Simulation summary

La8In2Bi in C2/m; DFT-r2SCAN; nearest neighbours (La–In): 3.27 Å; nearest neighbours (La–La): 3.34 Å; nearest neighbours (La–Bi): 3.44 Å
Ag2SiTeS4 in P1; r²SCAN+rVV10; nearest neighbours (Si–S): 2.11 Å; nearest neighbours (Ag–S): 2.43 Å; nearest neighbours (Te–S): 2.51 Å
Na2BaV2O7 in R32; DFT-r2SCAN; nearest neighbours (V–O): 1.69 Å; nearest neighbours (Na–O): 2.22 Å; nearest neighbours (Ba–O): 2.70 Å
Ga$_{4}$Ru$_{5}$Mo in P4/mmm; DFT-r2SCAN; nearest neighbours (Ru–Ga): 2.56 Å; nearest neighbours (Mo–Ru): 2.65 Å
Au$_{4}$Rh$_{2}$La$_{3}$ in C2/m; DFT-r2SCAN; nearest neighbours (La–Rh): 2.47 Å; nearest neighbours (Rh–Au): 2.70 Å; nearest neighbours (La–Au): 3.10 Å
OsVTa$_{6}$ in I4/mmm; DFT-r2SCAN; nearest neighbours (Ta–Os): 2.76 Å; nearest neighbours (Ta–V): 2.76 Å; nearest neighbours (Ta–Ta): 2.82 Å
Zr$_{4}$CoS$_{8}$ in C2/m; DFT-r2SCAN; nearest neighbours (Co–S): 2.47 Å; nearest neighbours (Zr–S): 2.54 Å
Y2Cu5Zn5 in Pmmm; DFT-r2SCAN; nearest neighbours (Cu–Zn): 2.51 Å; nearest neighbours (Cu–Cu): 2.52 Å; nearest neighbours (Y–Cu): 2.93 Å